Calculated properties

crystal & symmetry & theory & calculated lowest direct band-gap energy E_dir [eV] \\
\hline
Ge4SeTe3 & No. 13 & HSE06 & 0.752 \\